Simulation summary

formula	symmetry	system	functional	remark	result
Y3PtNi2	P4/mmm	-	PBEsol	-	E_form -0.62 eV per atom
CuPb₂S₃	No. 71	-	PBEsol	-	θD from elastic constants 232.0 K
Zr4TiNb3Ge4	I-42m	-	MS-B86bl	-	mean atomic volume 18.4 Å³/atom
Ca3In3S3I2Cl	Cm	-	rVV10	doubtful	effective mass of electrons 1.19 mₑ
Cu₂RuTa	No. 139	-	SCAN	-	DOS near EF (about ±0.2 eV) 0.403 states/eV per atom; average Fermi velocity 4.353 10⁵ m/s
PtMoNb₂	No. 123	-	PBEsol	-	C13 189.6 GPa; C33 319.6 GPa; C44 71.67 GPa; Drude plasma energy ħω_p averaged over directions 5.434 eV; intraband plasma energy for polarisation parallel to the basal plane 5.196 eV; Drude plasma frequency for light polarized along c 5.880 eV
AlZnAsSe	No. 160	-	PBEsol	-	average high-frequency dielectric constant 8.456; static refractive index n(0) averaged over directions 2.908
Al₃In₂Sb₅	No. 44	-	r2SCAN	-	lowest zone-center optical phonon frequency (negative if imaginary) 41.52 cm-1; lattice thermal conductivity at 300 K, averaged over x, y and z 15.30 W/m-K; average lattice thermal conductivity of the isotopically pure crystal at 300 K 15.43 W/m-K
strontium nitride fluoride	No. 166	-	AFQMC	-	E_coh 4.272 eV per atom
Cu₂ZrSc₃	No. 123	+2.4% (001) biaxial strain	vdW-DF3-opt2	doubtful	strain energy per atom 8.366 meV/atom
W₂PtCoP₄	No. 164	cell parameters taken from CoNiW₂P₄	r2SCAN	-	DOS near EF (about ±0.2 eV) 0.271 states/eV per atom
PbZn3Se3Te	P3m1	on the lattice of CdZn3Se3Te	r2SCAN	-	mean nearest-neighbour distance 2.523 angstrom; mean Pb-site bond distance (CN = 4) 2.969 angstrom
LuKO₂	No. 194	-	LDA	-	K0 104 GPa
NbRe3	P42/mmc	-	HSE06	-	DOS near EF (about ±0.2 eV) 0.769 states/eV per atom
NiCaBN	No. 129	-	r2SCAN	-	K0 138 GPa
RbMgAsBr3Cl3	P1	-	LDA	doubtful	directionally averaged hole effective mass (harmonic mean) 2.983 mₑ